1. trigonal W2Te3 (P-31c): r²SCAN+rVV10 net magnetization 0.0 Bohr magnetons per atom
2. orthorhombic V2Pd4Au3 (Immm): r²SCAN net magnetization 0.0 Bohr magnetons per atom
3. orthorhombic MgPdCu (Imma): r²SCAN net magnetization 0.0 Bohr magnetons per atom
4. CrWO4 (C2/m): HSE net magnetization 0.0 Bohr magnetons per atom
5. Li4Co2(PO4)F5 (Cmc21): r²SCAN+U net magnetization 0.0 Bohr magnetons per atom
6. orthorhombic Ca4O3 (Pmmn): r²SCAN net magnetization 0.0 Bohr magnetons per atom
7. orthorhombic CsRb2In6 (Imma): r²SCAN net magnetization 0.0 Bohr magnetons per atom
8. tetragonal FePd2 (I4/mmm): r²SCAN net magnetization 1.3 Bohr magnetons per atom
9. orthorhombic TiVO4 (Amm2): r²SCAN+U (remark: the magnetic order is undecided) net magnetization 0.2 Bohr magnetons per atom
10. MnZrO3 (Pnma): r²SCAN+U net magnetization 0.0 Bohr magnetons per atom
11. tetragonal Al2WN4 (P4_122): r²SCAN net magnetization 0.0 Bohr magnetons per atom
12. triclinic Sb4As2Te3 (P-1): r²SCAN+rVV10 net magnetization 0.0 Bohr magnetons per atom
13. hexagonal Pb2TiO6 (P6_3/mmc): r²SCAN+rVV10 net magnetization 0.0 Bohr magnetons per atom
14. cubic Mn2CoZn (Pm-3m): r²SCAN net magnetization 2.2 Bohr magnetons per atom
15. monoclinic AlSnAsO4 (P2_1/c): r²SCAN+rVV10 net magnetization 0.0 Bohr magnetons per atom
16. tetragonal CaMn2Ge2H (P4/mmm): r²SCAN net magnetization 0.0 Bohr magnetons per atom
17. Zr6TaNb2C2N7 (R-3m): r²SCAN net magnetization 0.0 Bohr magnetons per atom
18. orthorhombic MnFeGe2 (Amm2): r²SCAN (remark: the magnetic order is undecided) net magnetization 1.3 Bohr magnetons per atom
19. Ca4C3 (Pc): r²SCAN net magnetization 0.0 Bohr magnetons per atom
20. CrTi2O6 (P42/mnm): r²SCAN+U net magnetization 0.2 Bohr magnetons per atom
21. orthorhombic AuAl2TiS5 (Pmmm): r²SCAN+rVV10 net magnetization 0.0 Bohr magnetons per atom
22. orthorhombic CuTi2SbO6 (Cmmm): r²SCAN+rVV10 net magnetization 0.1 Bohr magnetons per atom
23. monoclinic Zn2GaSbN4 (Pm): r²SCAN+rVV10 net magnetization 0.0 Bohr magnetons per atom
24. orthorhombic Pt2Au2IrO5 (Pmn2_1): r²SCAN (remark: the magnetic order is undecided) net magnetization 0.0 Bohr magnetons per atom
25. monoclinic CdCo2S3 (Cc): r²SCAN net magnetization 0.0 Bohr magnetons per atom
26. tetragonal V4CrRh (P-4m2): r²SCAN net magnetization 0.0 Bohr magnetons per atom
27. Cu5ScO4 (Pc): r²SCAN net magnetization 0.0 Bohr magnetons per atom
28. Na3Mg2Mo3O8 (I213): r²SCAN+U net magnetization 0.0 Bohr magnetons per atom
29. monoclinic CdMoTe2 (Pm): r²SCAN+rVV10 net magnetization 0.0 Bohr magnetons per atom
30. tetragonal MnCoAl2 (I4/mmm): r²SCAN net magnetization 0.0 Bohr magnetons per atom
31. orthorhombic LiMn2N3 (Cmc2_1): r²SCAN net magnetization 0.0 Bohr magnetons per atom
32. orthorhombic MnAlB (Cmcm): r²SCAN net magnetization 0.0 Bohr magnetons per atom